{"formula": "reaction SiCl* → Cl* + Si* on Si-terminated tetragonal MoSi2(112) precovered with 4.8 Si per nm²", "case": "1.24 nm² cell", "xc": "RPBE//rev-vdW-DF2", "remark": "an adsorbed state may be short-lived; the barrier may be far too high, as the path may not begin at the reactant's lowest pose; the surface itself rearranges; a lower path, on which other bonds change too, may exist", "reverse barrier referenced to the products adsorbed separately [eV]": 1.25}